DFT results

When α-Sn in Fd-3m (uniaxial strain ε = -1.6% along [001]) is calculated with GFN1-xTB (tight binding), the strain energy is 0.957 meV/atom and the uniaxial normal stress (compression negative) is -0.539 GPa.

When Sn2Si2Ge3C in Cm (-1.5% biaxial strain in the (100) plane) is calculated with PET-OMat-S (machine-learned potential), the strain energy is 4.073 meV/atom and the mean biaxial stress (tension positive) is -1.958 GPa.